Within PBEsol+DMFT, Rh₄MoAl₅ in P4/mmm, no. 123 is found to have a largest long-lived d-shell local moment in the paramagnetic state of 0.454 μ_B, a max. instantaneous d moment of 1.809 μ_B and an effective mass enhancement of 1.250.
NiAs-type MoN in P63/mmc was studied in PBEsol+DMFT, where its largest long-lived d-shell local moment in the paramagnetic state equals 0.090 μ_B, its max. instantaneous d moment equals 1.662 μ_B and its effective mass enhancement equals 1.123.
Within PBEsol+DMFT, ZnTiLa₂Sb₂O₂ in P4̄m2, no. 115 is found to have a largest long-lived d-shell local moment in the paramagnetic state of 0.606 μ_B, a max. instantaneous d moment of 1.763 μ_B and an effective mass enhancement of 1.420.
Within PBEsol+DMFT, NbS₂ in R3̄m, no. 166 is found to have a largest long-lived d-shell local moment in the paramagnetic state of 0.148 μ_B, a max. instantaneous d moment of 1.675 μ_B and an effective mass enhancement of 1.116.
Within PBEsol+DMFT, Cr₄CP₃ in C2, no. 5 (at 4 GPa) is found to have a largest long-lived d-shell local moment in the paramagnetic state of 0.293 μ_B, a max. instantaneous d moment of 1.934 μ_B and an effective mass enhancement of 1.280.
CoCaSb₂ in P4/nmm, no. 129 (at 4 GPa) was studied in PBEsol+DMFT, where its largest long-lived d-shell local moment in the paramagnetic state equals 0.379 μ_B, its max. instantaneous d moment equals 1.387 μ_B and its effective mass enhancement equals 1.590.
Within PBEsol+DMFT, Nb₃Ta₄ in P6/mmm, no. 191 (using the Ta₄V₃ cell parameters) is found to have a largest long-lived d-shell local moment in the paramagnetic state of 0.086 μ_B, a max. instantaneous d moment of 1.704 μ_B and an effective mass enhancement of 1.029.
Within PBEsol+DMFT, CrAl3 in I4/mmm (remark: not the ground state) is found to have a largest long-lived d-shell local moment in the paramagnetic state of 2.178 μ_B and a max. instantaneous d moment of 2.781 μ_B.
Fe2Co4AlGa in P4/nmm was studied in PBEsol+DMFT, where its largest long-lived d-shell local moment in the paramagnetic state equals 2.597 μ_B and its max. instantaneous d moment equals 2.800 μ_B.
Within PBEsol+DMFT, ReCoGe in P-62m (on the lattice of MnCoGe) is found to have a largest long-lived d-shell local moment in the paramagnetic state of 0.260 μ_B, a max. instantaneous d moment of 1.401 μ_B and an effective mass enhancement of 1.276.
V2FeIr3 in Cmmm was studied in PBEsol+DMFT, where its largest long-lived d-shell local moment in the paramagnetic state equals 0.848 μ_B, its max. instantaneous d moment equals 2.047 μ_B and its effective mass enhancement equals 1.518.
Within PBEsol+DMFT, VTaHf₅C₃ in P3m1, no. 156 (at 1.5 GPa) is found to have a largest long-lived d-shell local moment in the paramagnetic state of 1.550 μ_B, a max. instantaneous d moment of 2.392 μ_B and an effective mass enhancement of 1.819.
RhSiS in P21/c was studied in PBEsol+DMFT, where its largest long-lived d-shell local moment in the paramagnetic state equals 0.029 μ_B, its max. instantaneous d moment equals 1.201 μ_B and its effective mass enhancement equals 1.051.
Within PBEsol+DMFT, Fe₂MnTi in P4/mmm, no. 123 is found to have a largest long-lived d-shell local moment in the paramagnetic state of 2.578 μ_B and a max. instantaneous d moment of 3.001 μ_B.
Nb₃As₂ in P4/m, no. 83 was studied in PBEsol+DMFT, where its largest long-lived d-shell local moment in the paramagnetic state equals 0.215 μ_B, its max. instantaneous d moment equals 1.766 μ_B and its effective mass enhancement equals 1.131.
Mn4Fe3Al in Immm was studied in PBEsol+DMFT, where its largest long-lived d-shell local moment in the paramagnetic state equals 2.155 μ_B and its max. instantaneous d moment equals 2.502 μ_B.